First-principles data

LC-ωPBE-D3(BJ)/SMD//B3LYP-D4 predicts that HCl + Ge(OH)3(SGeH3) → GeCl(OH)3 + SH(GeH3) (in water) (non-ionized species at 1 mol·L⁻¹ in pure water, solvent not modeled explicitly) (remark: checked against only a few measurements) has a Gibbs energy of reaction at 25 °C of -20.9 kJ/mol.
r2SCAN+rVV10 gives wz-GaN with a cation-site Dy concentration of 4.17% (fully relaxed, single Ga46Dy2N48 SQS) an effective coordination number of Ga of 4.0, a mean bond length of Ga of 1.948 Å, an effective coordination number of Dy of 4.0, a mean bond length of Dy of 2.195 Å, an effective coordination number of N of 3.9 and a mean bond length of N of 1.952 Å.